HSE06 hybrid DFT run on YIn2As3 (space group I4/mmm) (remark: doubtful: it includes the strain energy of another functional's geometry) finished: formation energy = -0.60 eV/atom
DFT (PBEsol) run on BGa3Al3Sb7 (space group R3m) finished: volume = 27.4 Å³/atom
r2SCAN meta-GGA run on Ni3Au2Ga2 (space group R-3m) finished: bulk modulus = 157 GPa
PET-OMat-S (machine-learned potential) run on HfMo3N2 (space group P4mm) finished: bulk modulus = 260 GPa
rVV10 run on C2H6Br5SeTa (space group Cmc21), -0.8% biaxial strain in the (100) plane finished: calculated smallest direct gap = 1.823 eV
PET-OMAD-S (machine-learned potential) run on SrTiO3 (space group I4/m), -2% biaxial strain in the (001) plane finished: energy relative to the unstrained cell = 3.348 meV/atom, mean in-plane stress, positive in tension = -2.078 GPa
PET-OMat-S (machine-learned potential) run on ZrRhPdCu (space group Pmmm) finished: lowest optical phonon at the zone centre (negative if imaginary) = 137.3 cm⁻¹
r2SCAN meta-GGA run on La4As2SbBi (space group P2/m), -1.2% uniaxial strain along [100] finished: density of states within about 0.2 eV of the Fermi level = 0.081 states/eV per atom, energy relative to the unstrained cell = 1.188 meV/atom, uniaxial stress, positive in tension = -0.922 GPa